Calculated properties

Crystal	Symmetry	Case	Functional	Remark	Result
hexagonal La6GaSb2(10-10) slab	P-62m	d_slab = 7.4 Å	HISS	-	mean density of states in a window of roughly ±0.2 eV centred on EF 1.457 states/eV per atom
monoclinic WP4	C2/c	-	r2SCAN meta-GGA	-	volume 16.3 Å³ per atom
tetragonal Cs2ReFBr5(100) slab	I4mm	d_slab = 14.9 Å	DFT (PBEsol)	not the ground state	ionization potential (IP) 5.27 eV
orthorhombic Ti2Ga(001) slab	Cmcm	d_slab = 11.3 Å	DFT (PBEsol)	-	vacuum work function 4.39 eV
Pt2NiAg	-	slab cut parallel to the (11-20) plane, around 8 angstroms thick, outermost silver swapped out for gold	HSE06 hybrid DFT	-	computed Eg 0.00 eV
tetragonal ordered CaIr2Ga1.5Al0.5	P-4m2	substitutional In on the Ga site (4-fold site), 1 out of 12	MACE-MPA-0 (machine-learned potential)	-	substitutional energy 0.87 eV
trigonal Rb3K3Cd6AsP5	P31m	-	HLE17	-	harmonic mean of the directional hole effective masses 0.142 m0
rhombohedral Y5C	R-3m	-	r2SCAN+D3(BJ)+SOC	-	mean density of states in a window of roughly ±0.4 eV centred on EF 1.149 states/eV per atom